Simulation summary

RPBE//rev-vdW-DF2 run on CC(C)O adsorbed on Ir(100) (remark: the same calculation in rev-vdW-DF2 missed its lab check) finished: formation energy (against CH4(g), H2O(g) and H2(g)) = 5.46 eV
optB88-vdW//rev-vdW-DF2 run on CH3CH2CH2C adsorbed on Rh(100) (remark: the same calculation in rev-vdW-DF2 missed its lab check) finished: formation energy (against CH4(g) and H2(g)) = 1.87 eV